## C2H8Cl3MnN in P21/c
r²SCAN+rVV10 results
maximum spin moment within an atomic sphere: 4.40 μB
stabilization energy of the best altermagnetic state over the best competing magnetic state: -0.1 meV per magnetic atom

## CON6 in Pnma
r²SCAN+rVV10 results
conduction-band effective mass: 4.40 m_0